When HfAuZn (P-6m2) is calculated with PET-OMat-S (machine-learned potential), the shear modulus (Hill average) is 45.49 GPa, the Young's modulus (Hill average) is 121.6 GPa, the elastic constant C11 is 221.9 GPa, the elastic constant C12 is 91.70 GPa, the elastic constant C13 is 87.29 GPa and the elastic constant C33 is 156.1 GPa. When ZnGa2SnN4 (Pmm2) is calculated with GGA-PBEsol, the shear modulus (Hill average) is 79.70 GPa, the Young's modulus (Hill average) is 205.4 GPa, the Poisson's ratio (Hill average) is 0.288, the longitudinal speed of sound in a polycrystal is 6.504 km/s, the transverse speed of sound in a polycrystal is 3.546 km/s and the elastic Debye temperature is 508.3 K.